compound, space group, theory, result
Au2Ir4B3, #38, r²SCAN, C44 37.4 GPa; C55 18.4 GPa; C66 66.5 GPa
Sn2Ga2In5, #12, r²SCAN, C11 46.8 GPa; C12 30.1 GPa; C13 29.2 GPa; C22 50.7 GPa; C23 40.9 GPa; C33 66.3 GPa
RhIr(BO3)2, R-3, r²SCAN, C11 471 GPa; C12 183 GPa; C13 176 GPa; C33 245 GPa; C44 135 GPa; C14 53.1 GPa
LuNaCs2F6, #225, r²SCAN, C11 65.7 GPa; C12 26.0 GPa; C44 22.6 GPa
Al2GaLa2, #12, r²SCAN, C46 -3.3 GPa
luzonite-type In0.25Ga0.75P, -, r²SCAN, C11 128 GPa; C12 58.6 GPa; C44 63.2 GPa
Zn6Pt5, #71, r²SCAN, C44 66.6 GPa; C55 7.8 GPa; C66 71.8 GPa
AgIn5Te8, C2, r2SCAN+rVV10, C44 20.2 GPa; C55 8.7 GPa; C66 20.7 GPa; C15 0.1 GPa; C25 0.1 GPa; C35 -0.2 GPa
Zr3Mn, Cmcm, r²SCAN, C44 40.7 GPa; C55 30.3 GPa; C66 26.6 GPa
Pd8Sb2As, C2/m, r²SCAN, C11 191 GPa; C12 112 GPa; C13 111 GPa; C22 219 GPa; C23 149 GPa; C33 183 GPa
CuC2NH2Br, #2, r2SCAN+rVV10, C24 0.7 GPa; C25 0.6 GPa; C26 -2.3 GPa; C34 12.9 GPa; C35 1.4 GPa; C36 -1.9 GPa
IrPdSe6, #2, r2SCAN+rVV10, C24 1.5 GPa; C25 -2.5 GPa; C26 -4.3 GPa; C34 -9.6 GPa; C35 -22.2 GPa; C36 -0.7 GPa